Computed values

Crystal & Space group & System & Functional & Result \\
\hline
gallium orthotantalate & Cmmm & +3% strain applied along the [010] axis & DFT-LDA & energy relative to the unstrained cell 6.903 meV/atom; uniaxial stress, positive in tension 6.610 GPa \\
NaLiCdO2 & P3m1 & biaxially strained by +1.5% in the (11-20) plane & MACE-MPA-0 (machine-learned potential) & energy relative to the unstrained cell 1.955 meV/atom; mean in-plane stress, positive in tension 1.550 GPa \\
ordered Zn0.5Hg0.5O & C2/c & biaxially strained by -1.5% in the (001) plane & CHGNet 0.3.0 (machine-learned potential) & energy relative to the unstrained cell 2.088 meV/atom; mean in-plane stress, positive in tension -1.534 GPa \\
Al3P2As & I-4m2 & biaxially strained by +0.5% in the (001) plane & r2SCAN meta-GGA & energy relative to the unstrained cell 0.433 meV/atom; mean in-plane stress, positive in tension 0.657 GPa \\
BeGaAlSe4 & I-4 & biaxially strained by -1.6% in the (001) plane & r2SCAN meta-GGA & energy relative to the unstrained cell 3.127 meV/atom; mean in-plane stress, positive in tension -1.428 GPa \\
rock-salt burnt lime & Fm-3m & biaxially strained by +1% in the (110) plane & rigid-ion Morse (force field) & energy relative to the unstrained cell 1.832 meV/atom; mean in-plane stress, positive in tension 2.122 GPa \\
MnBeZn2O4 & I-42m & -0.8% strain applied along the [110] axis & PET-OMat-S (machine-learned potential) & energy relative to the unstrained cell 0.341 meV/atom; uniaxial stress, positive in tension -0.864 GPa \\
Ga3AlPN3 & Pm & +1.6% strain applied along the [100] axis & SG4 & energy relative to the unstrained cell 2.786 meV/atom; uniaxial stress, positive in tension 4.368 GPa \\